Within rev-vdW-DF2, subsurface interstitial F under the ferromagnetic Co(0001) surface (fluorine overlayer of 10.5 atoms/nm² (5 per cell), most loosely bound atom at its most stable interstitial site 2.15–4.3 Å deep, others left adsorbed) (remark: metastable, as a structure with a displaced host atom lies lower) is found to have a height of F above the clean surface's top atoms of -3.00 Å, a distance from F to the nearest Co of 1.89 Å, a distance from F to the nearest other F of the layer of 5.08 Å, a Bader charge of F of -0.72 e and a change in the slab's magnetic moment of 3.0 μB. Within rev-vdW-DF2, atomic fluorine occupying a subsurface interstice of silicon/titanium-terminated TiSi(210) (axes b < c < a, the most weakly bound atom of an adsorbed layer of 10.3 F atoms/nm² (10 per cell), with the others left on the surface, most stable site up to 2.15 Å deep) (remark: metastable, as a structure with a displaced host atom lies over 1 eV lower) is found to have a height of F above the clean surface's top atoms of -1.64 Å, a distance from F to the nearest Ti of 2.09 Å, a distance from F to the nearest Si of 2.38 Å, a distance from F to the nearest other F of the layer of 3.77 Å and a Bader charge of F of -0.88 e. F at a subsurface interstitial site of Nb(110) (1.6 fluorine atoms per nm², in the most stable of the sites lying up to 2.15 Å under the surface) was studied in rev-vdW-DF2, where its height of F above the clean surface's top atoms equals -2.18 Å, its distance from F to the nearest Nb equals 2.07 Å and its Bader charge of F equals -0.86 e. F at a subsurface interstitial site of Ru(10-11) (1.5 F/nm², most stable site at a depth of 2.15–4.3 Å) was studied in rev-vdW-DF2 (remark: metastable, as a structure with a displaced host atom lies lower), where its height of F above the clean surface's top atoms equals -3.42 Å, its distance from F to the nearest Ru equals 1.96 Å and its Bader charge of F equals -0.67 e.